- Ga2AlSb3 (C2221): DFT (r2SCAN) mean atomic volume 29.1 Å³/atom
- ordered BeHg₂Te₀.₅Se₂.₅ (Cm), biaxial ε_∥ = -1.5%, (001) plane: DFT (PBEsol) strain energy per atom 3.810 meV atom⁻¹, ⟨σ_∥⟩ (tension positive) -1.649 GPa